Simulation summary

| compound | system | functional | remark | ⁴⁷Ti principal hyperfine coupling constant (smallest in magnitude) [MHz] | ⁴⁷Ti principal hyperfine coupling constant (intermediate in magnitude) [MHz] | largest-magnitude principal value of the ⁴⁷Ti hyperfine tensor [MHz] | a_iso^core(⁴⁷Ti) [MHz] |
|---|---|---|---|---|---|---|---|
| anatase (TiO₂) | point defect N_O, charge +2, spin 1/2, about Cs symmetry, nucleus: Ti with 5 O at 1.84 to 2.09 Å and 1 N at 1.97 Å, 1.97 Å from the atom with the most spin | hybrid DFT (HSE06) | this charge is never the stable one | 3.72 | 3.92 | 4.50 | -1.38 |